Computed values

## initially bare amorphous InGaZnO4, then modified (added HCl: 6.0 per nm²), recoil ejection of H2O from the surface, kick along the outward normal to the group H2O as a whole, which has 1 O-Ga bond to the surface and whose O lies 1.87 Å below the highest atom, 1.16 nm² cell at 0 K
r2SCAN molecular dynamics results
remark: not checked against measurements; may be off, as the trajectory didn't conserve energy well; a learned potential made the glass
estimated final outward KE of escaped H$_{2}$O following a recoil of 2.936 eV: 0.14 eV